Simulation summary

Y₆GaAs₂Se₃ [C2/m], neutral Ga_{Se} (site 1 of 2), 36-atom supercell | r²SCAN+SOC | density of states within about 0.4 eV of the Fermi level: 0.279 states/eV per atom
Zr₆NiSi₅ [P1̄], distant pair | AM05 | density of states within about 0.4 eV of the Fermi level: 0.575 states/eV per atom
MgLaSn₂ [I4̄2m], Y_{La} (12-fold site), 1 in every 8 substituted | DFT-r2SCAN | density of states within about 0.4 eV of the Fermi level: 0.270 states/eV per atom
ZrAuAl₂ [P4/mmm], Hg_{Al}, 1 in every 16 substituted | WC | density of states within about 0.4 eV of the Fermi level: 0.415 states/eV per atom
Au₅Ag₅Al₂ [C2/m], Hg_{Al}, 1 in every 6 substituted | DFT-r2SCAN | density of states within about 0.4 eV of the Fermi level: 0.266 states/eV per atom
TaW₇ [P4̄m2], Ti_{Ta}, 1 in every 4 substituted | r²SCAN+SOC | density of states within about 0.4 eV of the Fermi level: 0.505 states/eV per atom
PtPd₃Ga₄ [R3], Zn_{Ga} (next to 6 Ga, 6 Pd and 1 Pt), 1 in every 16 substituted | r²SCAN+SOC (remark: doubtful: the k-mesh, or the interpolation on it, may be too coarse) | density of states within about 0.4 eV of the Fermi level: 0.304 states/eV per atom
MgMo2Si2 [P4/mbm] | HLE17 | density of states within about 0.4 eV of the Fermi level: 0.229 states/eV per atom
Zr₅Sb₃P [P6₃/mcm], neutral Va_{P}, 36-atom supercell | DFT-r2SCAN | density of states within about 0.4 eV of the Fermi level: 0.530 states/eV per atom
MoPd₉Ag₂ [P4/mmm], In_{Ag}, 1 in every 4 substituted | DFT-HSE06 | density of states within about 0.4 eV of the Fermi level: 0.536 states/eV per atom
NbCo₄Ni [F4̄3m], neutral Ni_{Co}, 24-atom supercell | DFT-PBEsol | density of states within about 0.4 eV of the Fermi level: 1.443 states/eV per atom | spin polarisation near the Fermi level: -52.73 % | net spin moment of the cell: 14.51 μB | largest spin moment on one atom: 1.014 μB
MAX-phase niobium gallium carbide, N_{C}, 1 in every 8 substituted | DFT-PBEsol | density of states within about 0.4 eV of the Fermi level: 0.405 states/eV per atom